According to PBEsol, Er-doped wurtzite GaN with Er on 41.7% of cation sites (stress-free, Ga28Er20N48 SQS supercell, one configuration, monodomain) (remark: the same calculation in r2SCAN+rVV10 missed its lab check) has a piezoelectric constant d33 of 22.5 pm/V, a piezoelectric constant d31 of -9.4 pm/V, a piezoelectric constant d15 of -5.2 pm/V and a piezoelectric constant d33,f of a clamped film (along c) of 10.50 pm/V.
According to PBEsol, Ca/Zr co-substituted wurtzite GaN with cation-site fractions of 25% Ca and 25% Zr (stress-free, Ga24Ca12Zr12N48 SQS supercell, one configuration, monodomain) (remark: the same calculation in r2SCAN+rVV10 missed its lab check) has a piezoelectric constant d33 of 36.2 pm/V, a piezoelectric constant d31 of -13.4 pm/V, a piezoelectric constant d15 of -4.5 pm/V and a piezoelectric constant d33,f of a clamped film (along c) of 15.89 pm/V.
According to r2SCAN+rVV10, polar orthorhombic ZrO2 (space group 29) with cation-site Ni at 6.25% and compensating O vacancies on 3.12% of the O sublattice (σ = 0, Zr30Ni2O62 SQS (one configuration), monodomain, direction 1 = longest axis, direction 3 = +P defined from the fluorite structure) (remark: not checked against measurements) has a piezoelectric constant d33 of -1.0 pm/V, a piezoelectric constant d31 of 1.4 pm/V, a piezoelectric constant d32 of -3.9 pm/V, a piezoelectric constant d15 of 0.3 pm/V, a piezoelectric constant d24 of 12.7 pm/V and a piezoelectric constant d33,f of a clamped film (along c) of -1.98 pm/V.
At the HSE06 level, wurtzite GaN:Si with 18.8% cation-site substitution and 6.25% of cation sites vacant for charge compensation (stress-free, Ga36Si9N48 SQS supercell, one configuration, monodomain) (remark: the same calculation in r2SCAN+rVV10 missed its lab check) shows a piezoelectric constant d33 of 2.8 pm/V, a piezoelectric constant d31 of -1.4 pm/V, a piezoelectric constant d15 of -2.9 pm/V and a piezoelectric constant d33,f of a clamped film (along c) of 2.12 pm/V.
According to LDA, polar orthorhombic (Pca21) Hf0.5Zr0.5O2 with Cr on 18.8% of the cation sites and compensating vacancies on 4.69% of the O sites (stress-free, one quasi-random Hf13Zr13Cr6O61 cell, single domain, axis 1 the long one and 3 along the polarization as counted from fluorite) (remark: not checked against measurements; uncertain, as one strain is very soft) has a piezoelectric constant d33 of -5.5 pm/V, a piezoelectric constant d31 of 1.1 pm/V, a piezoelectric constant d32 of -1.7 pm/V, a piezoelectric constant d15 of -2.8 pm/V and a piezoelectric constant d24 of 6.6 pm/V.
At the HSE06 level, wurtzite GaN with Zn on 25% of the cation sites and Nb on 12.5% of the cation sites (stress-free, one quasi-random Ga30Zn12Nb6N48 cell, single domain) (remark: the same calculation in r2SCAN+rVV10 missed its lab check) shows a piezoelectric constant d33 of 4.5 pm/V, a piezoelectric constant d31 of -1.9 pm/V, a piezoelectric constant d15 of -2.3 pm/V and a piezoelectric constant d33,f of a clamped film (along c) of 3.25 pm/V.
At the LDA level, polar orthorhombic Hf0.75Zr0.25O2 (space group 29) with cation-site La at 12.5% and compensating O vacancies on 3.12% of the O sublattice (σ = 0, Hf21Zr7La4O62 SQS (one configuration), monodomain, direction 1 = longest axis, direction 3 = +P defined from the fluorite structure) (remark: not checked against measurements; uncertain, as one strain is very soft; functionals disagree widely) shows a piezoelectric constant d33 of -0.1 pm/V.
At the LDA level, wurtzite AlN with Zn on 12.5% of the cation sites and Hf on 12.5% of the cation sites (stress-free, one quasi-random Al36Zn6Hf6N48 cell, single domain) (remark: the same calculation in r2SCAN+rVV10 missed its lab check) shows a piezoelectric constant d33 of 14.9 pm/V, a piezoelectric constant d31 of -5.6 pm/V, a piezoelectric constant d15 of -3.3 pm/V and a piezoelectric constant d33,f of a clamped film (along c) of 9.33 pm/V.
According to r2SCAN+rVV10, Ca/Si co-substituted wurtzite AlN with cation-site fractions of 12.5% Ca and 12.5% Si (stress-free, Al36Ca6Si6N48 SQS supercell, one configuration, monodomain) (remark: this method missed its lab check) has a piezoelectric constant d33 of 6.2 pm/V, a piezoelectric constant d31 of -2.6 pm/V, a piezoelectric constant d15 of -3.7 pm/V and a piezoelectric constant d33,f of a clamped film (along c) of 4.45 pm/V.
At the LDA level, Li/Hf co-substituted wurtzite GaN with cation-site fractions of 4.17% Li and 8.33% Hf (stress-free, Ga42Hf4Li2N48 SQS supercell, one configuration, monodomain) (remark: the same calculation in r2SCAN+rVV10 missed its lab check) shows a piezoelectric constant d33 of 4.5 pm/V, a piezoelectric constant d31 of -2.1 pm/V, a piezoelectric constant d15 of -3.6 pm/V and a piezoelectric constant d33,f of a clamped film (along c) of 3.11 pm/V.
At the PBEsol level, Pca2_1 Hf0.5Zr0.5O2:(Y,Sc) with 6.25% Y and 6.25% Sc on the cation sublattice and 3.12% charge-compensating V_O on the O sublattice (σ = 0, Hf14Zr14Y2Sc2O62 SQS (one configuration), monodomain, direction 1 = longest axis, direction 3 = +P defined from the fluorite structure) (remark: not checked against measurements; the polar phase is strongly distorted; functionals disagree widely) shows a piezoelectric constant d33 of 0.2 pm/V and a piezoelectric constant d33,f of a clamped film (along c) of 2.25 pm/V.
According to LDA, polar orthorhombic (Pca21) ZrO2 with Lu on 3.12% of the cation sites and Ta on 3.12% of the cation sites (stress-free, one quasi-random Zr30LuTaO64 cell, single domain, axis 1 the long one and 3 along the polarization as counted from fluorite) (remark: not checked against measurements) has a piezoelectric constant d33 of -3.4 pm/V, a piezoelectric constant d31 of -0.9 pm/V, a piezoelectric constant d32 of -2.7 pm/V, a piezoelectric constant d15 of -2.0 pm/V, a piezoelectric constant d24 of 9.0 pm/V and a piezoelectric constant d33,f of a clamped film (along c) of -4.73 pm/V.
According to PBEsol, polar orthorhombic (Pca21) HfO2 with La on 12.5% of the cation sites and W on 6.25% of the cation sites (stress-free, one quasi-random Hf26La4W2O64 cell, single domain, axis 1 the long one and 3 along the polarization as counted from fluorite) (remark: not checked against measurements) has a piezoelectric constant d33 of -3.2 pm/V, a piezoelectric constant d31 of -6.4 pm/V, a piezoelectric constant d32 of -0.2 pm/V, a piezoelectric constant d15 of -3.9 pm/V, a piezoelectric constant d24 of 6.9 pm/V and a piezoelectric constant d33,f of a clamped film (along c) of -5.13 pm/V.
According to r2SCAN, polar orthorhombic (Pca21) Hf0.5Zr0.5O2 with Yb on 18.8% of the cation sites and compensating vacancies on 4.69% of the O sites (stress-free, one quasi-random Hf13Zr13Yb6O61 cell, single domain, axis 1 the long one and 3 along the polarization as counted from fluorite) (remark: not checked against measurements; the polar phase is strongly distorted) has a piezoelectric constant d33 of -0.5 pm/V, a piezoelectric constant d31 of 0.7 pm/V, a piezoelectric constant d32 of -1.7 pm/V, a piezoelectric constant d15 of 3.1 pm/V, a piezoelectric constant d24 of 10.7 pm/V and a piezoelectric constant d33,f of a clamped film (along c) of -0.93 pm/V.
At the HSE06 level, polar orthorhombic HfO2 (space group 29) with cation-site Zn at 9.38% and compensating O vacancies on 4.69% of the O sublattice (σ = 0, Hf29Zn3O61 SQS (one configuration), monodomain, direction 1 = longest axis, direction 3 = +P defined from the fluorite structure) (remark: not checked against measurements) shows a piezoelectric constant d33 of -1.4 pm/V, a piezoelectric constant d31 of -0.1 pm/V, a piezoelectric constant d32 of -1.7 pm/V, a piezoelectric constant d15 of 1.6 pm/V, a piezoelectric constant d24 of 11.1 pm/V and a piezoelectric constant d33,f of a clamped film (along c) of -1.98 pm/V.
According to LDA, wurtzite AlN with Ca on 33.3% of the cation sites and Ta on 16.7% of the cation sites (stress-free, one quasi-random Al24Ca16Ta8N48 cell, single domain) (remark: the same calculation in r2SCAN+rVV10 missed its lab check; uncertain, as one strain is very soft; functionals disagree widely) has a piezoelectric constant d33 of 77.4 pm/V.
According to r2SCAN, Gd-doped wurtzite Al0.75Sc0.25N with Gd on 4.17% of cation sites (stress-free, Al34Sc12Gd2N48 SQS supercell, one configuration, monodomain) (remark: the same calculation in r2SCAN+rVV10 missed its lab check) has a piezoelectric constant d33 of 14.1 pm/V, a piezoelectric constant d31 of -5.4 pm/V, a piezoelectric constant d15 of -2.9 pm/V and a piezoelectric constant d33,f of a clamped film (along c) of 8.61 pm/V.